Calculated properties

With r²SCAN+D3(BJ), we obtain for C10H3Br2Cl2IN2 [P1, #1] (at 2 GPa) (remark: doubtful) an electron effective mass of 2.92 m₀. Calculations on columbium (Nb) [Im-3m, #229] (+1.6% biaxial strain in the (110) plane, other dimensions held) with AM05 yield a density of states N(E) averaged over approximately E_F ± 0.2 eV of 1.611 states/eV per atom and a ⟨v_F⟩ of 5.309 10⁵ m/s. Calculations on Bi1 Ca2 Na1 O5 [Immm, #71] with r2SCAN yield an electron effective mass of 0.55 m₀. Calculations on Ir1 Mn5 [P4/mmm, #123] with PBEsol (remark: doubtful) yield a density of 11.01 g/cm³, an avg. NN distance r_NN of 2.444 angstrom, a lattice parameter a of 2.937 angstrom, a unit-cell edge length c of 8.161 angstrom and a d_avg (Mn site to first-shell neighbours) of 2.542 angstrom. Calculations on Lu1 Na1 Te2 [P6_3/mmc, #194] with MACE-MPA-0 (machine-learned potential) yield a single-crystal elastic constant C44 of 7.12 GPa, a ν_VRH of 0.277, a longitudinal sound speed in the polycrystalline material of 2.770 km/s, a v_t (polycrystal) of 1.540 km/s and a θ_D from the mean sound velocity of 161.2 K. Calculations on Fe2 Ge1 Ni3 [P-3m1, #164] with r2SCAN yield a net magnetic moment μ of 1.1 μB/atom. With r²SCAN+rVV10, we obtain for AlMo5 [Cmmm] a density of states N(E) averaged over approximately E_F ± 0.2 eV of 0.788 states/eV per atom. Calculations on In1 N2 Ti7 [Fm-3m, #225] with HSE06 yield a calculated energy band gap of 0.0 eV.